Computed values

formula & symmetry & case & functional & remark & result \\
\hline
Bi₂Cl₈Hg₃S₂ & C2/m & biaxially strained by +1.6% in the (100) plane, cell otherwise fixed & r2SCAN+D3(BJ) & - & mean distance to the nearest neighbour 2.594 Å; shortest distance from Hg to its first shell of neighbours 2.403 Å; longest distance from Hg to its first shell of neighbours 2.422 Å \\
ordered GeAs₀.₅P₀.₅ & Amm2 & - & DFT-PBEsol & - & formation energy 0.0 eV/atom \\
Pt₂Si₃Ti₃V & P3m1 & - & DFT (r2SCAN) & - & formation energy -0.2 eV/atom \\
CeNi & Cmcm & +1% uniaxial strain parallel to [010] & PET-OMat-S (machine-learned potential) & - & volume 20 Å³/atom \\
O₃SSi₂ & C2 & C2 chemical order, 38% hetero-pairs & DFT (r2SCAN) & - & energy relative to the C2 order with 54% unlike pairs -22.45 meV/atom \\
S₆Sn₂W & C2/m & +1% uniaxial strain parallel to [010] & r2SCAN+rVV10 & - & longest distance from W to its first shell of neighbours 2.469 Å; mean transverse strain -0.172 % \\
C₂N₂NbTi₃ & R3̄m & P = 3 GPa & DFT-PBEsol & - & volume 10 Å³/atom \\
HfTiPd6 & P4/mmm & - & DFT (r2SCAN) & - & theoretical band gap 0.0 eV \\
Co₄CuIn & F4̄3m & - & DFT-PBEsol & - & bulk modulus 158 GPa \\
Sc₄SeTe₂ & R3̄m & - & SevenNet-0 (machine-learned potential) & - & lowest optical phonon at the zone centre (negative if imaginary) 45.34 cm⁻¹ \\
CoIn2TiO6 & R3 & - & DFT-PBEsol & - & volume 11 Å³/atom \\
AsAuBi & P2₁3 & - & WC & - & volume 24 Å³/atom \\
Ta3Ru2 & R-3m & on the lattice of Mo3Ru2 & DFT (r2SCAN) & - & density of states within about 0.2 eV of the Fermi level 1.148 states/eV per atom \\
AuCu₆In & P6̄m2 & - & optB88-vdW & - & density of states within about 0.2 eV of the Fermi level 0.221 states/eV per atom \\
Br₃CoCs & P6₃/mmc & - & hybrid DFT (HSE06) & - & largest spin moment on one atom 2.653 μB \\
ordered Hf₁.₅Zr₂.₅C₂SO & Pm & - & SCAN+rVV10 & - & density of states within about 0.4 eV of the Fermi level 0.265 states/eV per atom \\
C₃₂H₃₄N₂O₂S₂ & P1̄ & - & r2SCANh & - & theoretical band gap 1.2 eV \\
Na2MnSnO4 & P2/m & spins alternating (100) planes & hybrid DFT (HSE06) & - & theoretical band gap 1.7 eV \\
AsB₆P₅ & Cm & - & hybrid DFT (HSE06) & doubtful & mean electron effective mass 0.30 m_e \\
BiCa₂Mg₂P₂SbSr₂ & Cm & - & PET-MAD-S 1.6 (machine-learned potential) & - & formation energy -1.1 eV/atom \\
BaCdH4F8 & F222 & on the lattice of SrCdH4F8 & hybrid DFT (HSE06) & - & mean electron effective mass 0.59 m_e \\
Ru₉ScY₂ & R3̄m & - & SevenNet-0 (machine-learned potential) & - & elastic constant C44 18.50 GPa; Poisson's ratio (Hill average) 0.435; longitudinal speed of sound in a polycrystal 5.149 km/s; transverse speed of sound in a polycrystal 1.742 km/s; elastic Debye temperature 229.3 K \\
ordered AlAs₀.₈Sb₀.₂ & I4̄ & +0.75% uniaxial strain parallel to [001] & hybrid DFT (HSE06) & - & lattice constant a 9.103 Å; lattice constant c 5.817 Å; density 3.833 g/cm³; mean distance to the nearest neighbour 2.481 Å; shortest distance from As to its first shell of neighbours 2.462 Å; longest distance from As to its first shell of neighbours 2.475 Å \\
Ti2CoNiSi2 & R3m & - & SevenNet-0 (machine-learned potential) & doubtful: it relaxed to a cell whose proportions differ from the given one's by over 8% & formation energy -0.5 eV/atom \\